Compound  Symmetry  Case  Theory  Remark  Lowest of the three principal elastic dipole components, charge +4, Fermi level pinned to the VBM (positive = lattice dilation) [eV]  Intermediate principal value of the elastic dipole tensor (positive = expansive) for charge state +4, Fermi level at the VBM [eV]  Largest eigenvalue of the defect force-dipole tensor at charge +4, with the Fermi level at the valence band edge (positive when the defect expands the lattice) [eV]
rhombohedral LaAlO3  R-3c  Mg on Al's site next to N on O's site, in its lowest form at each charge  DFT-r2SCAN  rough, as the host's stress is far from linear; not checked against measurements  12.3  26.3  39.4